Computed values

[HSE06] beta-Ga2O3 in C2/m, Er on Ga's site, octahedral Ga site, neutral: d_Er–O (3 nearest O) = 2.13 angstrom, k_stretch(Er–O) for the 3 nearest O atoms = 8.9 eV/Å², separation between erbium and its 4th closest neighboring oxygen atom = 2.23 angstrom, spring constant along the line from erbium to the 4th closest oxygen atom = 4.9 eV/Å², distance from Er to each of its 5th through 6th closest O neighbors = 2.26 angstrom, radial spring constant between erbium and the 5th to 6th closest oxygen atoms = 3.8 eV/Å²